{"compound": "trigonal Bi2S13Th5", "space_group": "P-3m1, #164", "method": "r²SCAN+rVV10", "density [g/cc]": 5.71, "energy above the lowest-energy combination of other phases [meV per atom]": 171, "atomization energy per atom [eV atom⁻¹]": 5.53}
{"compound": "monoclinic H6Na2Pd3Rb4", "space_group": "C2/m, #12", "method": "r²SCAN", "density [g/cc]": 3.81, "energy above the lowest-energy combination of other phases [meV per atom]": 30, "atomization energy per atom [eV atom⁻¹]": 2.37}